aminated monoclinic HfO<sub>2</sub>(001) with 3.8 bridging NH<sub>2</sub> and 3.8 bridging OH per nm², recoil ejection of O from the surface, single trajectory, O bonded to 3 Hf atoms of the slab and 2.63 Å lower than the highest atom, given 12.42 eV of kinetic energy along the outward normal, 1.06 nm² supercell, T = 0 K; r2SCAN molecular dynamics; sphere-integrated magnetic moment on the O after 42.02 fs: 0.95 Bohr magnetons; sphere-integrated magnetic moment on the O after 51.02 fs: 1.06 Bohr magnetons; sphere-integrated magnetic moment on the O after 63.02 fs: 1.17 Bohr magnetons; sphere-integrated magnetic moment on the O after 75.02 fs: 1.24 Bohr magnetons
otherwise clean InP(111)A-2×2, reaction Cl* → Cl(g) (desorption of a radical) at a surface In atom, a neighbouring P bears nothing, 1.80 nm² cell; r2SCAN+rVV10; length of the In-Cl bond before it breaks: 2.40 Å
α-cristobalite SiO2(101) with 4.9 single silanols per nm², band of the torsion of OH bonded to Si (one mode per cell) at the reacting site before the step O-HfBr3* + H → O-HfBr2* + HBr (earlier: HfBr4 binds at O-H and loses Br as HBr), 1.6 nm² cell; GGA-PBEsol (remark: not checked against measurements; rough, from few k-points); integrated IR absorption intensity per cell, summed over both in-plane polarisations: 98 km/mol
fluorine-containing Σ75 asymmetric boundary (3 -4 0)/(2 -11 10) (52.2° misorientation) in RuAl (CsCl type), lowest configuration found in the search, areal density 3.0 solute atoms/nm²; RPBE (remark: not checked against measurements; the solute changed the boundary's structure; counted from an added atom in the bulk, though it's lower there on a host's site); segregation energy from an interstitial site in bulk RuAl (negative if bound) (mean per solute atom): -3.72 eV
the reaction Al(CH3CH(CH2)CH3)(dmap)* → Al(CH3CH(CH2)CH3)* + dmap* on Al-terminated Ni2Al3(10-11), dmap: 1-dimethylamino-2-propoxide; optB88-vdW//rev-vdW-DF2 (remark: this method puts whole depositions too far uphill); reaction energy with each species adsorbed separately: -0.13 eV
non-crystalline In-Ga oxide of metal composition In:Ga = 3:1, Ga atom (bonded to 4 O at 1.83 to 1.92 Å), quenched sample no. 6, free of defects; r²SCAN (remark: such values missed their lab check; a learned potential made the glass); ⁷¹Ga NMR quadrupolar coupling parameter C_Q: 15.5 MHz; asymmetry parameter of the nuclear quadrupole interaction: 0.56
hydroxyl-covered (0001) face of alpha-Al<sub>2</sub>O<sub>3</sub> with 15.3 bridged OH groups/nm², band of the O-H stretch of hydrogen-bonded OH bonded to two Al (3 modes per cell) at the reacting site after the step O-H* + SiCl4 → O-SiCl3* + HCl, simulation cell of 1.4 nm²; GGA-PBEsol (remark: not checked against measurements; the product may have lower forms; rough, from few k-points); integrated IR absorption intensity per cell, summed over both in-plane polarisations: 330 km/mol
amorphous InGaZnO_x (In/Ga/Zn molar ratio 4/1/1), O atom (bonded to 1 In, 1 Ga and 2 Zn; 3.02 Å from the defect) at an O vacancy holding one H (charge +1; as H on metal; the missing O was bonded to 2 In, 1 Ga and 1 Zn; nearest metals Ga at 1.6 Å, Zn at 2.1 Å, In at 2.4 Å, In at 2.5 Å and Ga at 3.2 Å); HSE06 on r2SCAN geometries (remark: such values missed their lab check; a learned potential made the glass); C_Q(¹⁷O): 3.37 MHz